{"compound": "individual Mg atom on the (110) surface of Cu", "method": "transition-state theory on RPBE with r²SCAN+rVV10's prefactor", "remark": "the same calculation in r2SCAN+rVV10 missed its lab check on barriers; only a scale, as the barrier is under 3 kT", "rate per path of hopping in the easiest direction (250 °C) [s⁻¹]": 1.6e+11, "rate per path of hopping in the easiest direction (400 °C) [s⁻¹]": 3e+11}
{"compound": "rocksalt TaC", "system": "P_{Ta}", "method": "r2SCAN", "remark": "not checked against measurements", "isotropic principal value of the elastic dipole (positive if it expands the crystal) [eV]": -6.4}
{"compound": "bare monoclinic HfO2(001)", "system": "Cl atom (bonded to Si; one of 2 alike) of intact adsorbed SiCl4, coverage 0.95 per nm²", "method": "r²SCAN+rVV10", "remark": "the surface is metastable, as it has a lower form; at best metastable, as a reacted form is lower", "bond length Cl-Si [Å]": 2.15, "height above the adsorbate-free surface's top heavy atom [Å]": 2.8}
{"compound": "interstitial H near the Si2N2O/Si(001) interface", "system": "0.1 Å into the amorphous Si2N2O from interface 2, bonded to 1 N at charge +1, bonded to 1 Si at charge -1", "method": "r2SCAN", "remark": "one site in one model; shallow levels aren't counted; its depth differs with its charge", "stable charge with the Fermi level at the VBM of Si [e]": 1, "stable charge with the Fermi level at the CBM of Si [e]": -1}
{"compound": "Mo", "space_group": "Im-3m, no. 229", "system": "random substitution of molybdenum by tin, 6.0 per 100 lattice sites", "method": "PBEsol", "root-mean-square displacement of the atoms from their lattice sites [Å]": 0.06, "largest principal strain against the perfect crystal at equal volume (in any cell, uncertain by up to 2 points) [%]": 0.2}
{"compound": "SiC", "space_group": "P63mc, no. 186", "system": "Nb_Si at a 30° Si-core Shockley partial on the (0001) basal plane, 4H polytype, Burgers vector 1/3⟨1-100⟩, line along ⟨11-20⟩, glide plane (0001), core structure: glide set, with its core atoms paired along the line, one defect per 12.3 Å of line", "method": "dielectric-dependent r²SCAN hybrid on r²SCAN geometries", "remark": "the same calculation in r2SCAN missed its lab check in Si", "binding energy to the dislocation (positive if they attract, charge +1) [eV]": 0.78}
{"compound": "α-AlF3(01-12) with an added AlF3 monomer", "system": "ligand transfer F* + TiCl4 → Cl* + TiFCl3, which hands Cl to the added Al atom (originally bonded to 5 F; already with 1 Cl in place of as many F), 1.92 nm² cell", "method": "transition-state theory on HSE06-D3(BJ)//r²SCAN+rVV10", "remark": "r2SCAN+rVV10 missed its lab check on barriers; a higher saddle may lie on the way; a lower path may exist; the barrier may be largely the molecule's release from another site; the products lie above the transition state", "log10 of the rate of crossing the barrier in s⁻¹ (from the gas at 1 Torr, per free site, 350 °C)": 1.0, "log10 of the rate constant of crossing the barrier in s⁻¹ (from the adsorbed state, 150 °C)": -4.8, "log10 of the rate constant of crossing the barrier in s⁻¹ (from the adsorbed state, 250 °C)": -1.0, "log10 of the rate constant of crossing the barrier in s⁻¹ (from the adsorbed state, 350 °C)": 1.6}
{"compound": "bare wurtzite ZnO(10-10) surface", "system": "surface Zn atom (bonded to 4 O; 1.1 Å below the adsorbate-free surface's top heavy atom) beside the adsorbed product of the step AlMe2* → AlMe* + Me* (earlier: AlMe3 monomer dissociates at its bond to Me), coverage 0.75 per nm²", "method": "r²SCAN on r²SCAN+rVV10 geometries", "remark": "the product may have lower forms", "Bader charge of Zn (ground state) [e]": 1.23, "Bader charge of Zn (with the core hole, counting its charge) [e]": 1.81}
{"compound": "amorphous indium gallium oxide with an atomic In:Ga ratio of 2:1", "system": "H atom (of a hydroxyl; nearest O at 0.978 and 2.09 Å; its O has In at 2.11 Å (which has 5 O), Ga at 2.18 Å (5 O), In at 2.29 Å (5 O)) at interstitial H (charge -1; as a hydroxyl; nearest metals Ga at 2.5 Å, In at 2.6 Å, In at 2.7 Å, Ga at 2.8 Å and In at 3.5 Å)", "method": "LAK on r²SCAN geometries", "remark": "such values missed their lab check, which had only other elements; a learned potential made the glass; it may ionize in a larger cell; metals trap two of the electrons, and in HSE06 such forms are almost never as stable as charge +1", "quadrupole coupling C_Q of ²H [MHz]": 0.256, "field-gradient asymmetry η": 0.05}
{"compound": "surface step H2O* + I* → HI* + OH* on the Si/Ti-terminated (0001) face of Ti5Si3", "method": "rev-vdW-DF2", "remark": "this method missed its lab check; the program warned about an electronic state; only an estimate, as no saddle converged", "activation barrier from the separately adsorbed reactants [eV]": 1.45}
{"compound": "bare tetragonal SrTiO3(001), SrO-ended", "system": "ordered monolayer of the phosphonic acid C18H39O3P (R-PO(OH)2 → RPO3H* + H*, R = octadecyl, H* on a surface anion)", "method": "optB88-vdW on rev-vdW-DF2 geometries", "remark": "this kind of calculation missed its lab check; at one density or more, protons moved, so the layer isn't quite the equation's product; at one density or more, includes a rearrangement of the surface", "packing density with the lowest energy per molecule (out of 2.2, 3.3 and 4.95) [molecules/nm²]": 3.30}
{"compound": "8-formula-unit BaTiO3 perovskite supercell with 4 La substituted for Ba and 4 Ga for Ti", "system": "one quasi-random cell, stress-free", "method": "HSE06 on r²SCAN+rVV10 geometries", "remark": "not checked against measurements", "energy relative to 0.5 perovskite BaTiO3 + 0.5 perovskite LaGaO3 [meV per formula unit]": 59.6}